compound  space group  theory  total magnetic moment per atom [μB per atom]
Np1 Pa2 Rb3 Te6  C2/m  r2SCAN+rVV10  0.00
KMnF4·H2O  C2/c  r2SCAN+U  0.00
TiCuZnGa  Pmmm  DFT-r2SCAN  0.00
Am1 Cl3 Cs1  P4/mbm  r2SCAN+rVV10  1.40